Calculated properties

Within r2SCAN+rVV10, initially unpassivated aluminum (111) surface with oxygen adsorbed to an areal density of 3.6 atoms/nm² (0.83 nm^2 surface supercell) (remark: from a provisional projection) is found to have an ICOHP_avg(O–Al) for fcc-hollow O adatoms each bound to 3 Al of -5.18 eV and an average order of the O–Al bonds as given by ICOBI for added oxygen occupying an fcc hollow and attached to 3 Al of 0.50.

initially bare NiAl(110), after adsorbing 13.0 O per nm² (0.92 nm² cell) was studied in r2SCAN+rVV10 (remark: a rebuilt layer, which a real surface needn't reach; from a provisional projection; r2SCAN+rVV10's magnetism here may be an artefact), where its mean O–Al pair ICOHP for added O located more than 0.6 Å below the topmost of its 3 bonded Al equals -5.37 eV and its average ICOBI(O–Al) (added O bound to 3 Al, one or more of which sit over 0.6 Å above it) equals 0.50.